Computed values

## nickel(II) stannate(11-20) (#161), terminated by O over 2 O
r²SCAN+U results
outward displacement of the outermost O atoms relative to the slab centre: -0.04 angstrom